Calculated properties

Within r2SCAN + Landauer transport, the asymmetric 12.7° tilt grain boundary about [110], (-6 6 7)/(-7 7 5) in CsCl-type NiAl (remark: this method missed its lab check on pure metals' clean boundaries; a form of nearly equal energy has another resistance) is found to have an area-specific resistance of 0.376 fΩ m², a mean electron reflection probability of 28.8 % and a Landauer conductance divided by cross-sectional area of 0.7650 ×10¹⁵ S/m².